Calculated properties

Within GFN1-xTB (tight binding), a 2D slab of ZrSe$_2$ is found to have a CBM effective mass of 0.89 m_0.
Within PBEsol, the (111) surface of Nb (Im-3m) (9.4 Å film) is found to have a N(E) within ~0.2 eV of E$_F$ of 1.366 states/eV per atom.
Within PBEsol, a neutral As antisite on the Al site (As$_{Al}$) (site 2 of 2) in GaAl$_3$Sb$_2$As$_2$ (Amm2) (supercell of 32 atoms) is found to have a mean outward displacement of first-shell atoms from the defect site of 0.104 Å and a maximum displacement of a host atom from its unrelaxed position of 0.160 Å.
Within PBEsol, a neutral Ga vacancy (V$_{Ga}$) (6-fold site) in GaAlO$_3$ (R3) (40-atom cell, chemical potentials of the pure elements) is found to have a formation energy of 9.65 eV.
A neutral In vacancy in Ba4In2S5Te2 (P4/mbm) (26-atom cell) was studied in PBE, where its total spin magnetic moment of the cell equals 2.931 μB and its largest atomic spin magnetic moment equals 0.283 μB.
Within MACE-MPA-0 (machine-learned potential), Mn$_3$Cu$_3$Sn$_2$ (Amm2) is found to have a mean atomic volume of 14.9 Å3/atom.
A neutral Li interstitial (Li$_{i}$) in Sc$_5$InN$_6$ (P$\bar{3}$m1) (36-atom cell, chemical potentials of the pure elements) was studied in SevenNet-l3i5 (machine-learned potential), where its formation energy equals 2.01 eV.
a (11$\bar{2}$0)-oriented HfZrNbN$_3$ surface (P3m1) (d$_{slab}$ = 9.5 Å) was studied in r²SCAN, where its calculated band gap equals 0.00 eV.
a (010)-oriented Ga$_2$AsP surface (Cm) (d$_{slab}$ = 11.7 Å) was studied in HSE06@PBE, where its IP equals 5.57 eV.
Within PBEsol, Pb replacing Li (Pb$_{Li}$) in LiH (R$\bar{3}$m) (doped at 1 in 16, biaxially strained by -2.4% in the (111) plane) is found to have a ΔE$_{sub}$ of 4.71 eV.
A neutral P vacancy (site 6 of 10) in Ga10AlInP10As2 (P1) (24-atom cell, from the pure elements) was studied in r2SCAN+D3(BJ)-ATM (remark: doubtful: it includes the strain energy of another functional's geometry), where its formation energy equals 2.38 eV.
Nb substituting for Cr in NiCrO4 (Cmcm) (25% Nb) was studied in PBEsol, where its a-axis lattice constant equals 5.492 Å, its lattice constant b equals 8.141 Å, its cell parameter along the c axis equals 6.045 Å, its ⟨d⟩ from the doped site to its 4 NNs equals 1.841 Å and its relative variation of the volume per atom equals 1.651 %.